AlN (P-6m2, hexagonal), at 3 GPa
functional: PET-MAD-S 1.6 (machine-learned potential)
enthalpy difference with respect to wurtzite: 722.1 meV atom⁻¹

CdS (P63/mmc, hexagonal), at 3 GPa
functional: PET-MAD-S 1.6 (machine-learned potential)
enthalpy difference with respect to wurtzite: 28.86 meV atom⁻¹